Computed values

## hexagonal CaSc3 in P-6m2
SCAN results
density of states within about 0.2 eV of the Fermi level: 1.703 states/eV per atom
mean Fermi velocity: 1.240 10⁵ m/s